Calculated properties

Task: estimate the DFT-r2SCAN result for Mn at the Σ3 (112) symmetric tilt boundary with a [1-10] tilt axis in fcc copper (GB solute coverage = 1.6 atoms nm⁻²) (remark: this method missed its lab check).
Answer: minimum segregation energy over all sites, relative to the most stable bulk Cu site (negative if bound) -0.15 eV